{"formula": "monoclinic AsGa3In3Sb5", "sg": "Cm, No. 8", "xc": "optB88-vdW", "remark": "doubtful: it includes the strain energy of another functional's geometry", "energy relative to the composition-weighted average of InGaSb2 and InGaAs2 in their R3m forms [meV atom⁻¹]": -4.054}
{"formula": "orthorhombic SSn(010)", "sg": "Pnma, No. 62", "case": "6.0 Å thick layer", "xc": "LDA", "remark": "doubtful: it includes the strain energy of another functional's geometry", "surface formation energy [J m⁻²]": 0.57}
{"formula": "body-centered cubic Nb(111)", "case": "9.4 Å thick layer", "experiment": "Nb (Im-3m): mean surface energy 2.1 J/m² (high temperature, printed temperature unit doubtful)", "xc": "GGA-PBEsol", "surface formation energy [J m⁻²]": 2.69}
{"formula": "Sc4Fe3CoRh4", "sg": "P2/m", "xc": "PET-OMat-S (machine-learned potential)", "bulk modulus B0 [GPa]": 116}
{"formula": "fcc Li", "case": "neutral Li self-interstitial, 36-site supercell", "xc": "GGA-PBEsol", "electronic DOS in a window of about ±0.4 eV centered on the Fermi energy [states/eV per atom]": 0.472}
{"formula": "B20 CoSi", "sg": "P213", "case": "(001) surface, 17.7 Å film", "experiment": "CoSi (P213): work function 4.87 eV (polycrystal)", "xc": "LDA", "workfunction [eV]": 4.76}
{"formula": "TiRuNiAl", "sg": "P4mm", "case": "Sc substituting for Ti, 12.5% Sc", "xc": "GGA-PBEsol", "a-axis lattice constant [Å]": 3.043, "c-axis lattice parameter [Å]": 5.717, "average nearest-neighbor distance at the 14-coordinate dopant site [Å]": 2.789, "relative change in mean atomic volume [%]": 0.854}
{"formula": "Ga2AlSbAs2", "sg": "I-4m2", "case": "(100) surface, 6.2 Å film", "xc": "r²SCAN", "conduction band minimum below the vacuum level [eV]": 4.77}
{"formula": "cubic Pd", "sg": "Fm-3m, No. 225", "case": "neutral vacancy, supercell size: 27 atoms, reference: pure elements", "experiment": "Pd (fcc, Fm-3m): vacancy formation energy 1.85 eV", "xc": "PET-OMat-S (machine-learned potential)", "ΔEf [eV]": 1.15}
{"formula": "Bi2SbAs", "sg": "Pm", "xc": "PBE0", "remark": "doubtful: it includes the strain energy of another functional's geometry", "energy relative to the composition-weighted average of BiSb and BiAs in their R3m forms [meV atom⁻¹]": 33.94}
{"formula": "alpha-cristobalite-like CO2(100)", "case": "6.1 Å thick layer", "xc": "MACE-MPA-0 (machine-learned potential)", "surface formation energy [J m⁻²]": -0.64}
{"formula": "rhombohedral C2NbSi(11-20)", "sg": "R3m, No. 160", "case": "9.6 Å thick layer", "xc": "GGA-PBE", "workfunction [eV]": 3.94}
{"formula": "tetragonal AlN2Sc(110)", "sg": "P4/mmm, No. 123", "case": "8.6 Å thick layer", "xc": "r²SCAN", "conduction band minimum below the vacuum level [eV]": 1.91}
{"formula": "TaNbS4", "sg": "P63/mmc", "case": "As substituting for S (next to 3 Ta), 12.5% As", "xc": "LDA", "electronic DOS in a window of about ±0.4 eV centered on the Fermi energy [states/eV per atom]": 0.541}
{"formula": "pyrite-type PdSe2", "case": "Sb-for-Se substitution, substitution level 1/16", "xc": "GGA-PBE", "electronic DOS in a window of about ±0.4 eV centered on the Fermi energy [states/eV per atom]": 0.559}
{"formula": "Ge3N4", "sg": "I-43d", "case": "neutral F interstitial, 28-atom cell", "xc": "GGA-PBEsol", "greatest distance moved by any host atom [Å]": 0.268}